DFT results

amorphous-phase Ga2O3, O atom (bonded to 3 Ga; 3.04 Å from the defect) at an O vacancy holding one H (charge +1; as H on metal; the missing O was bonded to 3 Ga; nearest metals Ga at 1.8 Å, Ga at 1.9 Å, Ga at 2.4 Å, Ga at 3.3 Å and Ga at 3.6 Å) by HSE06 on r2SCAN geometries (remark: such values missed their lab check; a learned potential made the glass) → ¹⁷O quadrupole coupling C_Q (eQV_zz/h) 6.36 MHz
amorphous phase of In-Ga-Zn-O with 1:3:6 cation stoichiometry, O atom (bonded to 1 In, 1 Ga and 1 Zn; to 1 In, 1 Ga and 2 Zn without the defect; 2.54 Å from the defect) at an O vacancy (charge 0; the missing O was bonded to 1 Ga and 3 Zn; nearest metals Zn at 1.5 Å, Zn at 1.6 Å, Zn at 1.9 Å, Ga at 2.6 Å and Zn at 3.1 Å) by HSE06 on r2SCAN geometries (remark: such values missed their lab check; a learned potential made the glass; includes a lasting rearrangement of the glass) → ¹⁷O quadrupole coupling C_Q (eQV_zz/h) 5.05 MHz
amorphous In-Ga-Zn oxide (In:Ga:Zn = 2:1:1), O atom (bonded to 3 In and 1 Ga; 2.99 Å from the defect) at an O vacancy (charge 0; the missing O was bonded to 4 In; nearest metals In at 1.7 Å, In at 1.9 Å, In at 2.4 Å, In at 2.7 Å and In at 3.6 Å) by HSE06 on r2SCAN geometries (remark: such values missed their lab check; a learned potential made the glass) → ¹⁷O quadrupole coupling C_Q (eQV_zz/h) 4.30 MHz
amorphous-phase InGaZnO4, O atom (bonded to 1 In, 1 Ga and 2 Zn; 3.10 Å from the defect) at interstitial H (charge -1; as a hydroxyl; nearest metals Ga at 2.6 Å, Zn at 2.6 Å, Zn at 2.7 Å, In at 3.0 Å and Ga at 3.2 Å) by HSE06 on r2SCAN geometries (remark: such values missed their lab check; a learned potential made the glass; it may ionize in a larger cell; metals trap two of the electrons, and in HSE06 such forms are almost never as stable as charge +1; includes a lasting rearrangement of the glass) → ¹⁷O quadrupole coupling C_Q (eQV_zz/h) -2.88 MHz
indium zinc oxide (amorphous, 5 In per 1 Zn), O atom (neighbours In at 2.08 Å (which has 5 O), In at 2.12 Å (5 O), In at 2.24 Å (6 O), In at 2.27 Å (6 O); 3.43 Å from the defect) at an O vacancy (charge +2; the missing O was bonded to 4 In; nearest metals In at 2.3 Å, In at 2.5 Å, In at 2.6 Å, In at 2.7 Å and Zn at 3.2 Å) by LAK on r2SCAN geometries (remark: such values missed their lab check; a learned potential made the glass) → ¹⁷O quadrupole coupling C_Q (eQV_zz/h) 3.62 MHz, EFG asymmetry parameter η 0.78
indium zinc oxide (amorphous, 1 In per 1 Zn), O atom (bonded to 1 In and 3 Zn at 1.90 to 2.18 Å), defect-free, melt-quenched sample 2 by HSE06 on r2SCAN geometries (remark: such values missed their lab check; a learned potential made the glass) → ¹⁷O quadrupole coupling C_Q (eQV_zz/h) 1.37 MHz
amorphous phase of In-Ga-Zn-O with 2:1:2 cation stoichiometry, O atom (bonded to 1 In, 1 Ga and 2 Zn; 3.39 Å from the defect) at an O vacancy holding two H (charge +2; as one H on metal and a hydroxyl; the missing O was bonded to 2 In, 1 Ga and 1 Zn; nearest metals Zn at 1.9 Å, In at 2.2 Å, Ga at 2.4 Å, In at 2.6 Å and Zn at 3.2 Å) by HSE06 on r2SCAN geometries (remark: such values missed their lab check; a learned potential made the glass) → ¹⁷O quadrupole coupling C_Q (eQV_zz/h) 3.38 MHz
amorphous phase of In-Ga-Zn-O with 2:2:1 cation stoichiometry, O atom (bonded to 1 In and 2 Zn; 3.29 Å from the defect) at interstitial H (charge -1; as H on metal; nearest metals Zn at 1.6 Å, In at 2.1 Å, Ga at 2.7 Å, In at 2.8 Å and In at 3.3 Å) by r2SCAN (remark: such values missed their lab check; a learned potential made the glass; usually not the lowest form at this charge; includes a lasting rearrangement of the glass) → ¹⁷O quadrupole coupling C_Q (eQV_zz/h) 4.01 MHz, EFG asymmetry parameter η 0.41
amorphous In-Ga-Zn oxide (In:Ga:Zn = 3:1:1), O atom (bonded to 2 In, 1 Ga and 1 Zn at 1.85 to 2.30 Å), defect-free, quenched sample 4 by LAK on r2SCAN geometries (remark: such values missed their lab check; a learned potential made the glass) → ¹⁷O quadrupole coupling C_Q (eQV_zz/h) -3.05 MHz
gallium zinc oxide (amorphous, 1 Ga per 2 Zn), O atom (bonded to 1 Ga and 3 Zn at 1.85 to 2.06 Å), defect-free, melt-quenched sample 2 by LAK on r2SCAN geometries (remark: such values missed their lab check; a learned potential made the glass) → ¹⁷O quadrupole coupling C_Q (eQV_zz/h) -3.65 MHz
amorphous phase of In-Ga-Zn-O with 1:1:4 cation stoichiometry, O atom (bonded to 1 Ga and 3 Zn; 3.56 Å from the defect) at an O vacancy (charge +2; the missing O was bonded to 1 Ga and 3 Zn; nearest metals Zn at 1.8 Å, Zn at 2.3 Å, Zn at 2.3 Å, Ga at 2.3 Å and Ga at 3.2 Å) by HSE06 on r2SCAN geometries (remark: such values missed their lab check; a learned potential made the glass; includes a lasting rearrangement of the glass) → ¹⁷O quadrupole coupling C_Q (eQV_zz/h) -3.91 MHz
amorphous phase of In-Ga-Zn-O with 4:1:1 cation stoichiometry, O atom (neighbours In at 2.10 Å (which has 5 O), In at 2.12 Å (5 O), In at 2.12 Å (5 O), In at 2.52 Å (6 O); 2.74 Å from the defect) at an O vacancy (charge +2; the missing O was bonded to 3 In and 1 Zn; nearest metals In at 2.3 Å, In at 2.4 Å, In at 2.4 Å, Zn at 2.7 Å and Ga at 3.6 Å) by HSE06 on r2SCAN geometries (remark: such values missed their lab check; a learned potential made the glass; includes a lasting rearrangement of the glass) → ¹⁷O quadrupole coupling C_Q (eQV_zz/h) 2.96 MHz, EFG asymmetry parameter η 0.79
gallium zinc oxide (amorphous, 1 Ga per 1 Zn), O atom (neighbours Ga at 1.81 Å (which has 4 O), Ga at 1.83 Å (4 O), Zn at 2.04 Å (4 O); 2.28 Å from the defect) at an O vacancy (charge +2; the missing O was bonded to 1 Ga and 3 Zn; nearest metals Zn at 2.0 Å, Zn at 2.3 Å, Zn at 2.5 Å, Ga at 3.2 Å and Ga at 3.2 Å) by HSE06 on r2SCAN geometries (remark: such values missed their lab check; a learned potential made the glass; includes a lasting rearrangement of the glass) → ¹⁷O quadrupole coupling C_Q (eQV_zz/h) 5.87 MHz, EFG asymmetry parameter η 0.56
amorphous In-Ga-Zn oxide (In:Ga:Zn = 5:1:6), O atom (bonded to 2 In and 1 Zn at 1.92 to 2.10 Å), defect-free, quenched sample 2 by HSE06 on r2SCAN geometries (remark: such values missed their lab check; a learned potential made the glass; the sign means little, as η is near 1) → ¹⁷O quadrupole coupling C_Q (eQV_zz/h) 4.30 MHz
amorphous phase of In-Ga-Zn-O with 1:1:2 cation stoichiometry, O atom (bonded to 1 In, 1 Ga and 2 Zn; 3.06 Å from the defect) at an O vacancy (charge 0; the missing O was bonded to 2 In and 2 Zn; nearest metals Zn at 1.7 Å, In at 2.2 Å, In at 2.6 Å, Zn at 3.0 Å and Ga at 3.1 Å) by LAK on r2SCAN geometries (remark: such values missed their lab check; a learned potential made the glass) → ¹⁷O quadrupole coupling C_Q (eQV_zz/h) 3.58 MHz
amorphous phase of In-Ga-Zn-O with 5:1:3 cation stoichiometry, O atom (bonded to 4 In at 2.12 to 2.19 Å), defect-free, melt-quenched sample 4 by HSE06 on r2SCAN geometries (remark: such values missed their lab check; a learned potential made the glass) → ¹⁷O quadrupole coupling C_Q (eQV_zz/h) 2.69 MHz
amorphous In-Ga oxide (In:Ga = 2:1), O atom (bonded to 4 In; 2.58 Å from the defect) at interstitial H (charge -1; as a hydroxyl; nearest metals In at 2.4 Å, In at 2.5 Å, In at 2.6 Å, Ga at 2.8 Å and In at 3.1 Å) by HSE06 on r2SCAN geometries (remark: such values missed their lab check; a learned potential made the glass; the structure isn't a minimum in HSE06; it may ionize in a larger cell; metals trap two of the electrons, and in HSE06 such forms are almost never as stable as charge +1) → ¹⁷O quadrupole coupling C_Q (eQV_zz/h) -2.50 MHz
amorphous In-Ga-Zn oxide (In:Ga:Zn = 1:2:1), O atom (bonded to 3 Ga at 1.84 to 2.02 Å), defect-free, quenched sample 1 by LAK on r2SCAN geometries (remark: such values missed their lab check; a learned potential made the glass; the sign means little, as η is near 1) → ¹⁷O quadrupole coupling C_Q (eQV_zz/h) 3.21 MHz